Relaxed structures from a DFT study of Ag on In's site in InP (F-43m)

They can include metastable forms, forms that only their symmetry keeps from distorting, and reference structures, such as a clean host or a free molecule. Many lattices were held, and may come from another functional. Learned potentials proposed many of the starting structures, and made any amorphous part.

A supercell with the defect (1 Ag, 107 In and 108 P atoms, charge -2), relaxed in r2SCAN:
216
Lattice="0 0 17.7201 0 17.7203 0 -17.7203 0 0" pbc="T T T"
In -5.906 0.006 0
Ag -14.767 2.955 -0.001
In -8.886 2.954 -0.001
In -2.929 2.953 0
In -5.905 5.9 0.002
In -14.767 8.834 0
In -8.86 8.861 0.002
In -17.715 11.815 0
In -11.82 11.815 0.002
In -14.767 14.791 -0.001
In -2.957 14.764 0.001
In -17.684 0.036 0.054
In -11.85 5.87 0.052
P -16.195 1.529 1.424
P -13.343 4.381 1.423
P -10.36 1.479 1.473
P -4.425 1.479 1.475
P -7.389 4.428 1.475
P -1.456 4.427 1.476
P -16.243 7.362 1.475
P -10.33 7.391 1.474
P -4.427 7.38 1.478
P -13.293 10.332 1.475
P -7.38 10.34 1.479
P -1.475 10.335 1.478
P -16.242 13.296 1.475
P -10.34 13.294 1.478
P -4.434 13.287 1.479
P -7.386 16.246 1.477
P -1.485 16.236 1.473
P -13.293 16.266 1.474
In -14.821 0.04 2.916
In -8.879 0.016 2.938
In -17.682 2.901 2.919
In -11.853 3.009 2.912
In -5.906 2.955 2.949
In -14.713 5.87 2.915
In -2.936 5.891 2.939
In -17.706 8.843 2.939
In -14.766 11.815 2.949
In -11.83 14.785 2.937
In -2.946 0.001 2.955
In -8.868 5.906 2.955
In -11.815 8.853 2.955
In -5.904 8.855 2.952
In -8.865 11.817 2.952
In -2.95 11.812 2.951
In -5.91 14.77 2.951
In 0 14.776 2.955
P -13.292 1.48 4.408
P -7.386 1.476 4.426
P -1.485 1.481 4.438
P -16.241 4.43 4.409
P -10.332 4.426 4.436
P -4.428 4.432 4.428
P -13.294 7.39 4.438
P -7.382 7.384 4.431
P -1.474 7.38 4.427
P -16.245 10.335 4.427
P -10.337 10.339 4.431
P -4.429 10.337 4.43
P -13.288 13.293 4.428
P -7.384 13.291 4.43
P -1.478 13.289 4.431
P -16.239 16.237 4.437
P -10.341 16.247 4.425
P -4.432 16.242 4.431
In -11.829 0.013 5.887
In -5.909 0.004 5.902
In -0.001 -0.001 5.897
In -14.768 2.952 5.883
In -8.858 2.959 5.906
In -2.956 2.951 5.908
In -17.708 5.893 5.889
In -11.813 5.908 5.899
In -5.906 5.907 5.904
In -14.763 8.864 5.907
In -8.862 8.859 5.903
In -2.949 8.854 5.9
In -17.717 11.813 5.902
In -11.815 11.815 5.904
In -5.908 11.813 5.905
In -14.77 14.766 5.907
In -8.867 14.773 5.899
In -2.952 14.769 5.906
P -16.243 1.478 7.379
P -10.339 1.476 7.381
P -4.434 1.475 7.387
P -13.292 4.429 7.378
P -7.38 4.433 7.387
P -1.474 4.431 7.381
P -16.244 7.381 7.382
P -10.336 7.384 7.385
P -4.428 7.384 7.382
P -13.288 10.341 7.387
P -7.383 10.337 7.384
P -1.477 10.337 7.383
P -16.245 13.287 7.386
P -10.337 13.292 7.382
P -4.431 13.29 7.383
P -13.29 16.247 7.38
P -7.384 16.243 7.382
P -1.477 16.243 7.385
In -14.765 0.006 8.86
In -8.863 0.001 8.859
In -2.951 0.002 8.862
In -17.715 2.955 8.86
In -11.82 2.955 8.861
In -5.906 2.956 8.859
In -14.766 5.901 8.862
In -8.864 5.904 8.862
In -2.95 5.903 8.857
In -11.817 8.857 8.862
In -5.905 8.858 8.86
In 0.001 8.857 8.86
In -14.767 11.815 8.859
In -8.863 11.816 8.86
In -2.952 11.815 8.862
In -11.817 14.77 8.856
In -5.906 14.768 8.862
In 0.002 14.77 8.862
P -13.292 1.479 10.343
P -7.379 1.476 10.334
P -1.474 1.476 10.338
P -16.241 4.427 10.344
P -10.34 4.432 10.339
P -4.432 4.432 10.335
P -13.288 7.38 10.34
P -7.384 7.384 10.337
P -1.477 7.382 10.337
P -16.245 10.34 10.335
P -10.336 10.336 10.337
P -4.43 10.337 10.337
P -13.288 13.287 10.334
P -7.383 13.29 10.337
P -1.477 13.291 10.339
P -16.244 16.246 10.337
P -10.337 16.243 10.336
P -4.429 16.243 10.338
In -17.706 0.014 11.829
In -11.814 0.002 11.823
In -5.903 0.001 11.818
In -14.767 2.952 11.84
In -8.86 2.952 11.813
In -2.953 2.956 11.812
In -11.828 5.892 11.832
In -5.909 5.906 11.816
In 0.002 5.905 11.824
In -14.769 8.859 11.815
In -8.865 8.855 11.82
In -2.952 8.86 11.817
In -11.815 11.811 11.816
In -5.907 11.813 11.816
In 0.001 11.816 11.819
In -14.765 14.766 11.811
In -8.86 14.768 11.816
In -2.948 14.772 11.819
P -16.243 1.477 13.312
P -10.33 1.481 13.282
P -4.427 1.476 13.293
P -13.291 4.428 13.312
P -7.384 4.432 13.292
P -1.483 4.425 13.285
P -16.238 7.389 13.285
P -10.34 7.381 13.293
P -4.431 7.382 13.29
P -13.289 10.335 13.292
P -7.384 10.336 13.29
P -1.477 10.338 13.291
P -16.244 13.293 13.293
P -10.337 13.288 13.289
P -4.429 13.291 13.29
P -13.294 16.236 13.282
P -7.381 16.243 13.289
P -1.474 16.246 13.292
In -14.713 0.036 14.803
In -2.936 0.013 14.781
In -11.851 2.899 14.803
In -17.682 3.005 14.805
In -5.907 2.953 14.77
In -14.82 5.868 14.805
In -8.877 5.893 14.779
In -2.944 5.907 14.767
In -11.827 8.843 14.78
In -0.001 8.85 14.766
In -5.907 8.857 14.768
In -14.767 11.813 14.77
In -8.863 11.813 14.767
In -2.95 11.815 14.768
In -17.708 14.785 14.781
In -11.813 14.775 14.765
In -5.905 14.77 14.768
In -8.87 17.718 14.765
P -7.389 1.478 16.244
P -1.456 1.477 16.245
P -10.359 4.429 16.243
P -4.425 4.428 16.244
P -13.291 7.362 16.244
P -7.384 7.381 16.242
P -1.482 7.388 16.249
P -16.242 10.332 16.245
P -10.339 10.336 16.242
P -4.433 10.34 16.241
P -13.292 13.296 16.243
P -7.38 13.287 16.241
P -1.474 13.292 16.242
P -10.331 16.238 16.247
P -4.428 16.246 16.242
P -16.243 16.265 16.244
P -13.344 1.529 16.293
P -16.19 4.376 16.296
In -11.854 0.038 17.665
In -17.683 5.866 17.667
In -2.955 8.861 17.716
In -5.906 11.814 17.717
In -8.86 14.765 17.715
